DFT results

Within r2SCAN+rVV10, the reaction OH* + aniline → NHPh* + H2O on GaN(0001) with three OH and one H2O per four surface Ga atoms (in-plane cell area 1.05 nm²) (remark: other bonds change too; the polar slab has an unscreened field; the slab has a lower form) is found to have a length of the new Ga-N bond in the product of 1.88 Å.
Within r2SCAN+rVV10, the reaction Ga(CH3)3(g) + NH2* → NH(Ga(CH3)2)* + CH4(g) (exchange with a surface group; the two bonds swap partners) at a surface Al atom on H-terminated AlN(0001) apart from the reaction site (H-covered to 0.75 monolayer, next to an H-covered Al, 1.00 nm² periodic surface cell) (remark: the surface rearranged as it relaxed) is found to have a Ga-N bond length of the newly formed bond in the product of 2.01 Å.
The reaction GaMe3 → GaMe2* + Me* (dissociative adsorption) on bare β-Si3N4(0001) (A_cell = 1.50 nm²) was studied in r2SCAN+rVV10, where its length of the newly formed Ga–N bond in the product equals 1.91 Å and its length of the newly formed C–Si bond in the product equals 1.85 Å.